DFT results

CrP2O7 [#4], start: HSE06 by G0W0 from HSE06 -> band gap by G0W0 from HSE06 2.87 eV, least direct gap within one spin by G0W0 from HSE06 2.93 eV, splitting of the conduction edge between the spins by G0W0 from HSE06 1.53 eV, splitting of the valence edge between the spins by G0W0 from HSE06 0.34 eV
Sr2La2Cr3MoO12 [#12], start: HSE06 by G0W0 from HSE06 -> band gap by G0W0 from HSE06 1.77 eV, least direct gap within one spin by G0W0 from HSE06 1.85 eV, splitting of the conduction edge between the spins by G0W0 from HSE06 0.70 eV, splitting of the valence edge between the spins by G0W0 from HSE06 0.85 eV
ZnFe(CO3)2 [#148], start: HSE06 by G0W0 from HSE06 -> band gap by G0W0 from HSE06 5.25 eV, least direct gap within one spin by G0W0 from HSE06 5.29 eV, splitting of the conduction edge between the spins by G0W0 from HSE06 0.00 eV, splitting of the valence edge between the spins by G0W0 from HSE06 0.00 eV
In3VO6 [#148], start: HSE06 by G0W0 from HSE06 -> band gap by G0W0 from HSE06 1.93 eV, least direct gap within one spin by G0W0 from HSE06 2.25 eV, splitting of the conduction edge between the spins by G0W0 from HSE06 0.09 eV, splitting of the valence edge between the spins by G0W0 from HSE06 2.34 eV